Q: What does PET-OMat-S (machine-learned potential) give for HfTiN2 in P4/mmm?
A: The shear modulus (VRH average) is 140.8 GPa, the Hill-averaged Young's modulus is 358.0 GPa, the single-crystal elastic constant C11 is 443.0 GPa, the single-crystal elastic constant C12 is 208.6 GPa, the single-crystal elastic constant C13 is 130.1 GPa and the single-crystal elastic constant C33 is 527.1 GPa.